Crystal, Symmetry, System, experiment, Theory, Remark, Result
LuAl2Si2, P-3m1, compare: mixture, -, RPBE, -, volume in RPBE 19.90 Å³ per atom; formation energy in RPBE -0.307 eV per atom
ThRu2, Fd-3m, -, -, r²SCAN, -, density 12.94 g/cm³; energy above competing phases 60 meV/atom; cohesive energy 6.48 eV/atom
RbHgBi, P63/mmc, -, -, r²SCAN+rVV10, -, volume 38.4 Å³/atom
YScTe3, R3m, -, -, optB86b-vdW, -, formation energy -1.29 eV/atom
BaAu2Si2, I4/mmm, -, -, GGA-PBEsol, -, "mean linear thermal expansion at 300 K in the full quasi-harmonic approximation by PBEsol 18.5 10⁻⁶/K; share of the other modes' expansion at 300 K that stiffening modes cancel, by PBEsol 0.0 %"
LiSi6As3, Cmc21, -, -, r²SCAN, -, density 3.18 g/cm³; energy above competing phases 38 meV/atom; cohesive energy 3.97 eV/atom
Rb2Hf2SnO7, P-1, -, -, HSE, -, calculated band gap 4.88 eV
Na4OI2, I4/mmm, -, -, r²SCAN+rVV10, -, density 3.58 g/cm³; energy above competing phases -6 meV/atom; cohesive energy 2.93 eV/atom
anti-Ruddlesden-Popper Ca4Sb2O, -, -, -, r²SCAN, -, magnetic moment 0.00 μB/atom
Tb2Mg3Si3O12, I41/acd, -, -, r²SCAN, without LO-TO splitting, highest zone-center phonon 1017 cm-1
Sr3NbSb3O, Pnma, -, -, r²SCAN+rVV10 with independent particles and HSE06's gap, -, electronic permittivity by independent particles 9.44; spread of the onset of absorption between polarisations 0.28 eV; absorption coefficient at 589 nm 34.05 per μm
RbF2, I4/mmm, -, -, r²SCAN, -, density 3.46 g/cm³; energy above competing phases 36 meV/atom; cohesive energy 2.84 eV/atom
NaCaSbO4, Pmc21, -, -, r²SCAN, without LO-TO splitting, highest zone-center phonon 719 cm-1
Pt2IrO6, C2/m, -, -, r²SCAN, -, largest atomic moment 0.37 μB; magnetisation 0.00 T; lead of parallel spins over the best other order -14 meV per magnetic atom
CsNdO2, P63/mmc, -, -, perturbation theory (PBEsol), -, "electronic permittivity, as AMSET was given it 4.3"
SnP3, R-3m, -, -, r²SCAN, -, mean ε2 of the transitions between bands from 800 to 2500 nm 13.3; mean absorption of a small sphere in water from 700 to 1350 nm 7.1 μm² per μm³; mean absorption of a small sphere in water from 400 to 700 nm 9.5 μm² per μm³
trigonal FeGa2S4, -, -, -, r²SCAN, -, electron effective mass 8.15 m_e
LuCl3, Cmcm, -, "LuCl3 (C2/m): formation enthalpy -226 kcal/mol (298 K, critical evaluation of experiments)", r²SCAN+rVV10, -, formation energy -2.60 eV/atom
LiLu2CuTe4, P-1, -, -, r²SCAN+rVV10, -, formation energy -1.17 eV/atom
CsAuBrCl2, I4/mmm, -, -, HSE, -, calculated least direct gap 1.14 eV
K3Rh(OH)6, R-3c, -, -, the Bethe-Salpeter equation (on r²SCAN's bands), -, binding energy of the lowest singlet exciton by the Bethe-Salpeter equation 3.107 eV; height of the first bright exciton above the lowest singlet 2379 meV; separation of the lowest singlet from the first that isn't dark 2379 meV; height of the lowest singlet exciton above the lowest triplet 520.1 meV
Hf2CS MAX phase, -, -, -, r²SCAN, -, density 11.20 g/cm³; cohesive energy 7.31 eV/atom; states at Fermi level 0.14 per eV per atom
NbGeSb, P4/nmm, -, -, r²SCAN+rVV10, -, density 8.39 g/cm³; energy above competing phases -50 meV/atom; cohesive energy 4.95 eV/atom; states at Fermi level 0.22 per eV per atom
NdPtSb, P63mc, -, -, GGA-PBEsol, -, volume 23.4 Å³/atom
LuAlO3, R3c, -, -, r²SCAN, -, formation energy -3.56 eV/atom
BaNb3O6, P-62m, -, -, r²SCAN+rVV10, -, width of the clear window above the lowest plasmon 1.56 eV; width of the hyperbolic range of photon energy 0.42 eV; chroma C* 9; lightness L* 55; redness a* -2; yellowness b* -8
Pb4OSe3, P21/m, -, -, HSE, -, calculated band gap 0.99 eV
CsTi2As2H, P4/mmm, -, -, GGA-PBEsol, -, density 4.98 g/cm³; states at Fermi level 0.53 per eV per atom
TbTa4C5, R-3m, -, -, r²SCAN, -, formation energy -0.66 eV/atom
Nb2B2C, P63/mmc, -, -, r²SCAN+rVV10, -, formation energy -0.69 eV/atom
TiMoH4, P4/mmm, -, -, GGA-PBEsol, -, calculated band gap 0.00 eV
NiIr5, P-6m2, -, -, r²SCAN+rVV10, -, density 20.80 g/cm³; cohesive energy 7.11 eV/atom; states at Fermi level 0.893 per eV per atom